Computed values

bare (10-10) face of AlN, O atom (in C6O5W; bonded to C; 5.1 Å above the adsorbate-free surface's top heavy atom) of reacted W(CO)6 (split into C6O5W (on Al and N) and O (on Al)), areal coverage of 1.08 per square nanometer
functional: r2SCAN ΔSCF on r2SCAN+rVV10 geometries
remark: its lab check passed, but had no case like this; other products may be lower; less sure, as electrons probably drifted into a level that the hole pulls down
EB(O 1s) (adsorbate-free surface E_vac = 0, calibrated to one experimental line): 538.73 eV

clean α-Al2O3(0001), surface O atom (bonded to 3 Al, and to N of the adsorbate; 0.2 Å below the adsorbate-free surface's top heavy atom) beside intact adsorbed NH, areal coverage of 0.73 per square nanometer
functional: r2SCAN ΔSCF on r2SCAN+rVV10 geometries
EB(O 1s) (adsorbate-free surface E_vac = 0, calibrated to one experimental line): 537.21 eV
EB(O 1s) − EB(substrate O 1s): 1.87 eV
initial-state part of BE(O 1s) − BE(substrate O 1s): 1.70 eV
relaxation contribution to the O 1s chemical shift with respect to the substrate peak: 0.17 eV

clean anatase-TiO2(101) slab, O atom (bonded to H and C, and to Ti of the surface; donating an H bond to O) of intact adsorbed iPrOH, areal coverage of 0.86 per square nanometer
functional: HSE06 ΔSCF on r2SCAN+rVV10 geometries
EB(O 1s) (adsorbate-free surface E_vac = 0, calibrated to one experimental line): 538.72 eV
EB(O 1s) − EB(substrate O 1s): 3.07 eV

pristine copper (100) substrate, O atom (bonded to C, and to 2 Cu of the surface; one of 2 alike) of intact adsorbed Mo(CO)6, areal coverage of 0.99 per square nanometer
functional: PBEsol ΔSCF on r2SCAN+rVV10 geometries
remark: its lab check passed, but had no case like this; at best metastable, as a reacted form is lower
O 1s BE (vs. EF, one-point calibration to experiment): 531.44 eV

bare m-HfO2(-111) surface, surface O atom (bonded to 2 Hf, and to Hf of the adsorbate; 0.1 Å above the adsorbate-free surface's top heavy atom) beside intact adsorbed HfI4, areal coverage of 0.76 per square nanometer
functional: r2SCAN ΔSCF on r2SCAN+rVV10 geometries
remark: its lab check passed, but had no case like this
EB(O 1s) (adsorbate-free surface E_vac = 0, calibrated to one experimental line): 535.56 eV
EB(O 1s) − EB(substrate O 1s): 0.08 eV
initial-state part of BE(O 1s) − BE(substrate O 1s): 0.17 eV
relaxation contribution to the O 1s chemical shift with respect to the substrate peak: -0.09 eV

metal-insulator-metal stack (amorphous SiO2, TiN(001) electrodes, O excess of 1.7 atoms/nm²), O atom (bonded to 2 Si at 1.68 to 1.71 Å and 1 Ti at 2.54 Å; 2.3 Å from the defect's centre; 2.3 Å into the amorphous SiO2 from the electrode's outer plane) at an O vacancy (2.0 Å into the amorphous SiO2 from the electrode's outer plane) in a stack
functional: PBEsol ΔSCF on r2SCAN geometries
remark: atoms' shifts narrowly missed their lab check; one small model of the interface; the oxide's binding energies are probably too high
O 1s core-electron binding energy (CEBE) from the Fermi level, with one-line calibration to experiment: 532.42 eV

α-cristobalite SiO2(101) with 4.9 Q³ silanols/nm², surface O atom (bonded to Si, and to Sb of the adsorbate; 0.3 Å below the adsorbate-free surface's top heavy atom) beside the adsorbed product of the step O-Sb(OEt)2* + H → O-Sb(OEt)* + EtOH (earlier: Sb(OEt)3 binds at O-H and loses OEt as EtOH), areal coverage of 0.61 per square nanometer
functional: HSE06 ΔSCF on r2SCAN+rVV10 geometries
remark: its lab check passed, but had no case like this; the product may have lower forms; less sure, as electrons probably drifted into a level that the hole pulls down
EB(O 1s) (adsorbate-free surface E_vac = 0, calibrated to one experimental line): 536.86 eV
EB(O 1s) − EB(substrate O 1s): -1.09 eV

Si(111), with one H on each top Si atom, O atom (in ClOS; bonded to S, and to Si of the surface) of reacted SOCl2 (split into ClOS (on Si) and Cl (on Si)), coverage 0.87 per nm²
functional: HSE06 ΔSCF on r2SCAN+rVV10 geometries
remark: its lab check passed, but had no case like this; other products may be lower
EB(O 1s) (adsorbate-free surface E_vac = 0, calibrated to one experimental line): 536.68 eV

hydroxylated (0001) slab of wurtzite ZnO (bridging OH: 5.6 nm⁻²), surface O atom (bonded to H and 2 Zn; donating an H bond to O; 0.1 Å above the adsorbate-free surface's top heavy atom) beside the adsorbed product of the step O-Ga(NMe2)2* + H2O → O-Ga(NMe2)(OH)* + HNMe2 (earlier: Ga(NMe2)3 monomer binds at O-H and loses NMe2 as HNMe2), areal coverage of 0.92 per square nanometer
functional: HSE06 ΔSCF on r2SCAN+rVV10 geometries
remark: its lab check passed, but had no case like this; the slab has an unscreened polarization field; the slab's own field lowers the top's lines by roughly 0.2 eV against the substrate's; the product may have lower forms
EB(O 1s) (adsorbate-free surface E_vac = 0, calibrated to one experimental line): 533.38 eV
EB(O 1s) − EB(substrate O 1s): 0.26 eV

pristine molybdenum (110) substrate, O atom (bonded to C and Hf, and to Mo of the surface; one of 3 alike) of intact adsorbed Hf(OEt)4, areal coverage of 0.65 per square nanometer
functional: r2SCAN ΔSCF on r2SCAN+rVV10 geometries
remark: its lab check passed, but had no case like this
O 1s BE (vs. EF, one-point calibration to experiment): 531.44 eV

hydroxylated monoclinic ZrO2 (-111) facet with 4.5 μ-OH groups per nm², surface O atom (bonded to 3 Zr, and to Zr of the adsorbate; 1.0 Å below the adsorbate-free surface's top heavy atom) beside the adsorbed product of the step O-Zr(C5H5)(NMe2)2* → O-ZrH(C5H5)(NMe2)* + MeN=CH2 (earlier: ZrCp(NMe2)3 binds at O-H and loses NMe2 as HNMe2), areal coverage of 0.75 per square nanometer
functional: PBEsol ΔSCF on r2SCAN+rVV10 geometries
remark: its lab check passed, but had no case like this; the product may have lower forms
EB(O 1s) (adsorbate-free surface E_vac = 0, calibrated to one experimental line): 534.82 eV
EB(O 1s) − EB(substrate O 1s): -0.01 eV

metal-insulator-metal stack (amorphous ZrO2, TiN(001) electrodes, O excess of 5.2 atoms/nm²), O atom (bonded to 3 Zr at 2.07 to 2.23 Å; 0.6 Å from the defect's centre; 4.5 Å into the amorphous ZrO2 from the electrode's outer plane) at an O vacancy (3.9 Å into the amorphous ZrO2 from the electrode's outer plane) in a stack
functional: r2SCAN ΔSCF
remark: atoms' shifts narrowly missed their lab check; one small model of the interface; includes a wider rearrangement of the stack; atoms move off their sites; the defect has rebonded away from its first site; the oxide's binding energies are probably too high
O 1s core-electron binding energy (CEBE) from the Fermi level, with one-line calibration to experiment: 530.36 eV